Calculations on hcp copper with EAM (force field) yield a Voigt–Reuss–Hill shear modulus of 45.05 GPa, an aggregate Young's modulus Y (VRH) of 122.3 GPa, a stiffness matrix element C11 of 221.4 GPa, a stiffness matrix element C12 of 127.5 GPa, a stiffness matrix element C13 of 80.80 GPa and a stiffness matrix element C33 of 265.0 GPa. In experiments on Cu (Fm-3m), the shear modulus is 48.3 GPa (293 K, isotropic aggregate) and the Young's modulus is 125 GPa (annealed).
With HSE06@PBE, we obtain for MgN4Si2Zn (space group P21, no. 4) (-4.5% uniaxial strain along [001]) a computed Eg (direct) of 5.240 eV.